1. hexagonal Ga3 In1 N2 O3 (P6$_{3}$/mmc): HSE06 cell volume per atom 12 Å3/atom
2. YScMg7Sn (P4/mmm): r2SCAN (remark: the magnetic order is undecided) magnetic moment 0.0 μB/atom